Computed values

PBEsol+D3(BJ) predicts that PbSrP [No. 129] has a DOS within ~0.2 eV of EF of 0.269 states/eV per atom. WC predicts that Mn3Ir [Pm-3m] has a DOS within ~0.2 eV of EF of 1.668 states/eV per atom, a mean magnitude of the group velocity on the Fermi surface of 2.367 10⁵ m/s, a spin polarization P close to the Fermi level of -8.27 % and a largest atomic spin magnetic moment of 3.521 μB. In experiments on Mn3Ir (Pm-3m), the ordered moment is 2.6 μB (L12 (AuCu3 type), for Mn). r2SCAN+rVV10 gives IrBaSiO6 [No. 149] (-2% uniaxial strain along [11-20]) a DOS within ~0.2 eV of EF of 0.202 states/eV per atom, a spin polarization P close to the Fermi level of 64.98 %, a largest atomic spin magnetic moment of 1.252 μB, a strain energy per atom of 2.662 meV per atom and an axial stress under uniaxial loading (tensile positive) of -3.065 GPa. r2SCAN+D3(BJ) predicts that MoZrS4 [No. 6] has a DOS within ~0.2 eV of EF of 0.571 states/eV per atom. r2SCAN gives SiGe4C [No. 156] (at 4.5 GPa) a DOS within ~0.2 eV of EF of 0.070 states/eV per atom. r2SCAN gives HfScZnGa [I-4m2] (on the lattice of HfTiZnGa) a DOS within ~0.2 eV of EF of 0.640 states/eV per atom and a mean magnitude of the group velocity on the Fermi surface of 3.643 10⁵ m/s. SCAN gives TaRu2Cu [Fm-3m] (on the lattice of TaRu2Al) a DOS within ~0.2 eV of EF of 1.343 states/eV per atom and a mean magnitude of the group velocity on the Fermi surface of 2.854 10⁵ m/s. PBEsol gives La2Zn4AlGa3 [C222] (remark: doubtful) a DOS within ~0.2 eV of EF of 0.346 states/eV per atom. LDA predicts that CrB-type YGe [No. 63] (+3.6% shear strain between [010] and [100]) has a DOS within ~0.2 eV of EF of 0.499 states/eV per atom, a mean magnitude of the group velocity on the Fermi surface of 4.555 10⁵ m/s, a strain energy per atom of 4.849 meV per atom and a shearing stress of 1.990 GPa. HSE06 predicts that Ru5Ag2 [No. 139] has a DOS within ~0.2 eV of EF of 0.763 states/eV per atom. r2SCAN gives Mg6SiAl [No. 123] (remark: doubtful: the k-mesh, or the interpolation on it, may be too coarse) a DOS within ~0.2 eV of EF of 0.380 states/eV per atom. HSE06 gives Hf2N [Pnnm] a DOS within ~0.2 eV of EF of 0.304 states/eV per atom. HISS predicts that Ta5Au [C2/m] has a DOS within ~0.2 eV of EF of 0.511 states/eV per atom. HSE06 gives GeCu [No. 194] a DOS within ~0.2 eV of EF of 0.284 states/eV per atom. r2SCAN predicts that Au2RhTa [No. 123] has a DOS within ~0.2 eV of EF of 1.133 states/eV per atom, a mean magnitude of the group velocity on the Fermi surface of 2.747 10⁵ m/s, an intraband plasma frequency ωp (isotropic average) of 4.403 eV, a free-carrier plasma energy in the ab plane of 4.357 eV, a Drude plasma frequency for light polarized along c of 4.494 eV and an orientation-averaged ρλ product of 9.204 10⁻¹⁶ Ω m². r2SCAN predicts that CuRu2Mo3 [No. 123] has a DOS within ~0.2 eV of EF of 0.910 states/eV per atom, an intraband plasma frequency ωp (isotropic average) of 7.233 eV, a free-carrier plasma energy in the ab plane of 8.106 eV, a Drude plasma frequency for light polarized along c of 5.055 eV, an orientation-averaged ρλ product of 5.688 10⁻¹⁶ Ω m² and a basal-plane ρλ of 4.397 10⁻¹⁶ Ω m².